First-principles data

Ge2Si4C (space group Cm), Co substituting for Si (site 1 of 8), 1 in 16 | DFT-LDA | substitution energy E_sub 0.6 eV
cinnabar cadmium telluride (space group No. 152), As_{Te} defect, 1 in 12 | GGA-PBEsol (remark: doubtful) | substitution energy E_sub 1.1 eV
half-Heusler ScAuSn (space group No. 216), Bi_{Sn} defect, 1 in 8 | GGA-PBEsol | substitution energy E_sub 0.9 eV
Na₂BiSbO₆ (space group No. 146), Cd_{Na} defect (site 2 of 2), 1 in 8 | MS2 (remark: doubtful: it includes the strain energy of another functional's geometry) | substitution energy E_sub 1.5 eV